Compound; Symmetry; System; Functional; Result
SrPd2As2; I4/mmm; -; PBEsol; product of resistivity and electron mean free path along the c direction 11.06 10⁻¹⁶ Ω m²
CaLaTi2O6; Fm-3m; -; revPBE; E_f -3.00 eV per atom
Pt3NiGe2Si2; Pm; +2.4% uniaxial strain along [001]; revPBE; "density of electronic states g(E) within roughly 0.4 eV on either side of the Fermi level 0.329 states/eV per atom; elastic strain energy 3.470 meV per atom; tension-positive uniaxial stress 2.769 GPa"
h-BN; P63/mmc; uniaxial strain ε = +1.6% along [11-20]; SCAN; CBM effective mass 0.53 m_e